First-principles data

When CdHg4SeTe4 in #160 ((11-20)-plane biaxial strain: +4.5%) is calculated with Stillinger-Weber (force field), the ΔE vs. the undeformed cell is 27.16 meV atom⁻¹ and the average in-plane stress (tensile positive) is 2.837 GPa.

We ran DFT-PBEsol on YScIn2N4 in #166 (+1.6% [0001] uniaxial strain) and found that its ΔE vs. the undeformed cell is 2.747 meV atom⁻¹ and its tension-positive uniaxial stress is 4.615 GPa.

We ran EAM (force field) on gamma-TiAl in P4/mmm (+3.6% shear strain between [001] and [110]) and found that its ΔE vs. the undeformed cell is 6.255 meV atom⁻¹ and its τ is 3.328 GPa.

We ran SevenNet-l3i5 (machine-learned potential) on Rb2MgCdF6 in Fm-3m (+1.5% biaxial strain in the (001) plane) and found that its ΔE vs. the undeformed cell is 2.595 meV atom⁻¹ and its average in-plane stress (tensile positive) is 1.685 GPa.

When YZr2N3 in #139 ((001) biaxial strain, ε∥ = +1%, ε⊥ = 0) is calculated with SevenNet-0 (machine-learned potential), the ΔE vs. the undeformed cell is 4.382 meV atom⁻¹ and the average in-plane stress (tensile positive) is 5.249 GPa.

We ran DFT-r2SCAN on CaIn2O4 in Cmcm (+1% biaxial strain in the (100) plane) and found that its ΔE vs. the undeformed cell is 2.568 meV atom⁻¹ and its average in-plane stress (tensile positive) is 3.215 GPa.

When K2ThBr6 in #162 (+1% [11-20] uniaxial strain) is calculated with r2SCAN+D3(BJ), the ΔE vs. the undeformed cell is 0.163 meV atom⁻¹ and the tension-positive uniaxial stress is 0.134 GPa.

When platinous sulfide in #84 (-1.5% [110] uniaxial strain) is calculated with DFT-PBEsol, the ΔE vs. the undeformed cell is 1.691 meV atom⁻¹ and the tension-positive uniaxial stress is -2.126 GPa.

We ran DFT-r2SCAN on AuAsO2 in #11 ((001)-plane biaxial strain: -1.6%) and found that its ΔE vs. the undeformed cell is 1.460 meV atom⁻¹ and its average in-plane stress (tensile positive) is -0.953 GPa.

We ran DFT (LDA) on magnesium carbodiimide in #194 (under +4.5% shear between [1-100] and [0001]) and found that its ΔE vs. the undeformed cell is 0.287 meV atom⁻¹ and its τ is 0.245 GPa.

We ran MACE-MPA-0 (machine-learned potential) on gadolinium disilicate in #12 ((100)-plane biaxial strain: +0.75%) and found that its ΔE vs. the undeformed cell is 0.909 meV atom⁻¹ and its average in-plane stress (tensile positive) is 1.409 GPa.

When TaNbAs4 in #8 (+1.5% [001] uniaxial strain) is calculated with WC, the ΔE vs. the undeformed cell is 2.894 meV atom⁻¹ and the tension-positive uniaxial stress is 3.581 GPa.

When wolfram in #223 ((001) biaxial strain, ε∥ = +1.5%, ε⊥ = 0) is calculated with GFN1-xTB (tight binding), the ΔE vs. the undeformed cell is 16.61 meV atom⁻¹ and the average in-plane stress (tensile positive) is 9.473 GPa.

We ran r2SCAN+D3(BJ) on WMo2S5Te in P3m1 (+1% biaxial strain in the (0001) plane) and found that its ΔE vs. the undeformed cell is 2.945 meV atom⁻¹ and its average in-plane stress (tensile positive) is 2.453 GPa.

When beta-cristobalite silicon(IV) oxide in #122 ((001)-plane biaxial strain: +1.6%) is calculated with DFT-r2SCAN, the ΔE vs. the undeformed cell is 0.442 meV atom⁻¹ and the average in-plane stress (tensile positive) is 0.653 GPa.

We ran TM on Ba2ZrTiO6 in Fm-3m (-1.5% uniaxial strain along [111]) and found that its ΔE vs. the undeformed cell is 2.669 meV atom⁻¹ and its tension-positive uniaxial stress is -3.900 GPa.